DFT results

Compound; Symmetry; Case; Theory; Result
Ta₃Si₄As₂; C222, No. 21; -; LDA; electronic DOS in a window of about ±0.2 eV centered on the Fermi energy 0.370 states/eV per atom
SnAlTi₂; P6₃/mmc, No. 194; -; PET-OMat-S (machine-learned potential); "elastic stiffness coefficient c11 82.32 GPa; elastic stiffness coefficient c12 130.5 GPa; elastic stiffness coefficient c13 78.02 GPa; elastic stiffness coefficient c33 157.8 GPa; elastic stiffness coefficient c44 35.65 GPa"
CaBaSn2O6; P4/mmm; on the lattice of CaBaTi2O6; PBE; me* 0.25 m0
ordered MoS₁.₂₅Se₀.₇₅; Pm, No. 6; (001) in-plane biaxial strain of -0.8%; LDA; calculated band gap 0.7 eV